According to DFT-LDA, AsH4Br in P4/nmm has an orientationally averaged effective hole mass (harmonic average) of 1.242 mₑ.
According to r²SCAN+SOC, C18H4I4N4S4 in P-1 (at 2 GPa) has an orientationally averaged effective hole mass (harmonic average) of 2.535 mₑ.
At the r²SCAN+D3(BJ) level, C16H10ZnN4S4 in C2 (+1% biaxial strain in the (010) plane) shows an orientationally averaged effective hole mass (harmonic average) of 4.246 mₑ, an E_strain of 0.091 meV atom⁻¹ and an average in-plane stress (tensile positive) of 0.144 GPa.
At the r²SCAN+D3(BJ) level, C6H2F4O2 in P21/c (at 0.5 GPa) (remark: doubtful) shows an orientationally averaged effective hole mass (harmonic average) of 7.528 mₑ.
At the rVV10 level, C8H18N2Se4 in C2/m (on the lattice of C8H18N2S4) (remark: doubtful) shows an orientationally averaged effective hole mass (harmonic average) of 1.939 mₑ.
At the r2SCAN meta-GGA level, ordered Mg0.4Hg0.4Zn0.2S in R3m shows an orientationally averaged effective hole mass (harmonic average) of 0.394 mₑ.
At the r2SCAN meta-GGA level, Mg2SiGeO6 in P1 (remark: doubtful) shows an orientationally averaged effective hole mass (harmonic average) of 1.681 mₑ.
At the r²SCAN+SOC level, tetragonal scheelite VBiO4 (+1.6% biaxial strain in the (001) plane) shows an orientationally averaged effective hole mass (harmonic average) of 1.125 mₑ, an E_strain of 4.343 meV atom⁻¹ and an average in-plane stress (tensile positive) of 3.336 GPa.
At the rVV10 level, GeSe2 in I-42d (+2.4% biaxial strain in the (001) plane, other dimensions held) (remark: doubtful: it relaxed to a cell whose proportions differ from the given one's by over 8%) shows an orientationally averaged effective hole mass (harmonic average) of 0.366 mₑ, an E_strain of 3.768 meV atom⁻¹ and an average in-plane stress (tensile positive) of 0.854 GPa.
At the mBJ level, YbBiO4 in I41/amd (on the lattice of YbVO4) (remark: 4f levels left out) shows an orientationally averaged effective hole mass (harmonic average) of 0.597 mₑ.
At the rev-vdW-DF2 level, LaFBr2 in R3m (on the lattice of LaFI2) shows an orientationally averaged effective hole mass (harmonic average) of 2.046 mₑ.
At the DFT (PBEsol) level, Ba2SbBr in R-3m shows an orientationally averaged effective hole mass (harmonic average) of 0.540 mₑ, a shear modulus (VRH average) of 12.82 GPa, a Hill-averaged Young's modulus of 32.41 GPa, an elastic stiffness coefficient c11 of 45.70 GPa and an elastic stiffness coefficient c12 of 16.13 GPa.
According to r2SCAN meta-GGA, W2SrS6 in C2/m (remark: doubtful: two programs disagree under PBEsol) has an orientationally averaged effective hole mass (harmonic average) of 0.663 mₑ.
According to r²SCAN+D3(BJ), CO2 in Pbcn (at 3 GPa) (remark: doubtful) has an orientationally averaged effective hole mass (harmonic average) of 2.337 mₑ.
At the r²SCAN+D3(BJ) level, CuAsO4 in C2/m shows an orientationally averaged effective hole mass (harmonic average) of 3.860 mₑ.
According to r²SCAN+D3(BJ), ScGa2B3N6 in P-62m (on the lattice of Ga2AlB3N6) (remark: doubtful) has an orientationally averaged effective hole mass (harmonic average) of 0.956 mₑ.